First-principles data

hydroxylated (0001) surface of α-Al₂O₃ with a bridging OH density of 15.3 nm⁻², surface O atom (bonded to H and 2 Al, and to Sn of the adsorbate; donating 2 H bonds to O; level with the adsorbate-free surface's top heavy atom) beside intact adsorbed SnCl2, coverage 0.73 per nm² by r²SCAN+rVV10 → O–H bond length 0.98 Å, shortest O–Al bond length 1.89 Å, O-Al bond length (max) 2.02 Å, distance from surface O to the bonded Sn atom of the adsorbate 2.24 Å, minimum d(H···A) for hydrogen bonds donated to O 2.00 Å
hydroxylated (1̄11) surface of monoclinic HfO₂ with 2.3 terminal and 2.3 bridging OH groups per nm², surface O atom (bonded to H and Hf, and to Si of the adsorbate; 0.2 Å above the adsorbate-free surface's top heavy atom) beside intact adsorbed SiH2, coverage 0.76 per nm² by r²SCAN+rVV10 → O–H bond length 0.96 Å, O–Hf bond length 2.20 Å, distance from surface O to the bonded Si atom of the adsorbate 1.81 Å